Computed values

4H-silicon carbide, magnesium-for-silicon substitution next to a scandium-for-silicon substitution ($\mathrm{Mg_{Si}}$–$\mathrm{Sc_{Si}}$), 4H polytype, charge -1, spin 1, on the hexagonal site of Si and the quasi-cubic site of Si, about C1 symmetry, nucleus: Si with 4 C at 1.80 to 1.89 Å, 1.8 Å from the atom with the most spin / DD-PBE0 on HSE06 geometries (remark: the ground state is unsure; the isotropic part lacks core polarization) / ²⁹Si isotropic hyperfine coupling constant: 12.8 MHz / axial spin-dipolar term b of the ²⁹Si A-tensor (A∥ = a$_{iso}$ + 2b): 0.20 MHz
β-silicon nitride, rhodium interstitial ($\mathrm{Rh_{i}}$), charge +2, spin 1/2, about Ci symmetry, nucleus: Si with 4 N at 1.72 to 1.80 Å, 3.45 Å from the atom with the most spin, mean of 2 alike / DD-PBE0 on HSE06 geometries (remark: the isotropic part lacks core polarization) / ²⁹Si isotropic hyperfine coupling constant: 1.20 MHz / axial spin-dipolar term b of the ²⁹Si A-tensor (A∥ = a$_{iso}$ + 2b): -0.30 MHz
diamond cubic silicon, gold at a substitutional site next to indium at a substitutional site ($\mathrm{Au_{Si}}$–$\mathrm{In_{Si}}$), charge +1, spin 1/2, about Cs symmetry, nucleus: Si with 3 Si at 2.33 to 2.35 Å and 1 In at 2.54 Å, 6.27 Å from the atom with the most spin / DD-PBE0 on HSE06 geometries (remark: the isotropic part lacks core polarization) / ²⁹Si isotropic hyperfine coupling constant: -11.9 MHz / axial spin-dipolar term b of the ²⁹Si A-tensor (A∥ = a$_{iso}$ + 2b): -7.06 MHz
α-quartz silica, zirconium-for-silicon substitution next to the fluorine interstitial ($\mathrm{Zr_{Si}}$–$\mathrm{F_{i}}$), charge 0, spin 1/2, about C1 symmetry, nucleus: Si with 4 O at 1.61 Å, 3.32 Å from the atom with the most spin / r²SCAN on HSE06 geometries (remark: the isotropic part lacks core polarization) / ²⁹Si isotropic hyperfine coupling constant: 2.89 MHz / axial spin-dipolar term b of the ²⁹Si A-tensor (A∥ = a$_{iso}$ + 2b): -0.34 MHz